r²SCAN gives tetragonal CaAu<sub>2</sub>O<sub>4</sub> in I4<sub>1</sub>/a a mean Ca on-site force constant of 92 N/m, a mean Au on-site force constant of 481 N/m and a mean O on-site force constant of 223 N/m.
When GaAs (F-43m) is measured, the linear thermal expansion coefficient is 5.73 10⁻⁶/K (300 K). r²SCAN gives wurtzite GaAs in P63mc an orientation-averaged linear CTE (100 K) of 2.9 10⁻⁶/K, an orientation-averaged linear CTE (200 K) of 5.7 10⁻⁶/K, an orientation-averaged linear CTE (300 K) of 6.5 10⁻⁶/K, an orientation-averaged linear CTE (400 K) of 6.8 10⁻⁶/K, an orientation-averaged linear CTE (500 K) of 7.0 10⁻⁶/K and an orientation-averaged linear CTE (700 K) of 7.1 10⁻⁶/K.
r2SCAN and r2SCAN+rVV10 predicts that orthorhombic YAuSe<sub>2</sub> in Pmn2<sub>1</sub> has a static dielectric constant κ of 19.8.
r²SCAN gives monoclinic Sc<sub>2</sub>GeTe<sub>4</sub> in C2/m an average static dielectric constant of 46.6, a mean polar optical phonon energy of 21 meV and a ⟨ħω_ph⟩ of 15 meV.
HSE06 with spin–orbit coupling predicts that tetragonal Zr<sub>3</sub>Pd<sub>4</sub>Bi<sub>2</sub>Sb<sub>2</sub> in I-42m has a σ/τ at zero doping and T = 600 K of 0.0032 ×10¹⁸ per Ω m s and a σ/τ at zero doping and T = 900 K of 0.087 ×10¹⁸ per Ω m s.
r²SCAN gives MnSc2Se2S2 in Cm (at 600 K) a cubic anharmonic force as a percentage of the harmonic force at classical thermal displacements of 26, a four-phonon scattering as a percentage of all scattering of heat-carrying phonons of 13 and an off-diagonal contribution to lattice thermal conductivity in percent of 20.
r²SCAN gives monoclinic lead phosphate (Pb<sub>3</sub>(PO<sub>4</sub>)<sub>2</sub>) in C2/c a maximum polar-mode LO frequency ω<sub>LO</sub> of 1100 cm^-1.
r2SCAN+rVV10 predicts that trigonal cadmium hydroxide (Cd(OH)<sub>2</sub>) in P-3m1 has an rms atomic displacement of cadmium per Cartesian direction at 0 K of 0.041 Å, an rms atomic displacement of oxygen per Cartesian direction at 0 K of 0.063 Å and an rms atomic displacement of hydrogen per Cartesian direction at 0 K of 0.156 Å.